Simulation summary

## CaSnCl4 (C2/m), +3.6% biaxial strain in the (100) plane
hybrid DFT (HSE06) results
calculated smallest valence-to-conduction band gap at the same k-point: 3.901 eV

## rhombohedral CaSbO₃ (R3̄, #148), +3% shear strain between [11-20] and [0001]
DFT (r2SCAN) results
calculated smallest valence-to-conduction band gap at the same k-point: 2.312 eV

## La2CdZnP2O2 (P-4m2), on the lattice of La2CdZnAs2O2
DFT (LDA) results
calculated smallest valence-to-conduction band gap at the same k-point: 0.819 eV

## tetragonal BaCu₂O₂ (I4₁/amd, #141), +3% uniaxial strain along [001], other dimensions held
DFT (r2SCAN) results
calculated smallest valence-to-conduction band gap at the same k-point: 1.875 eV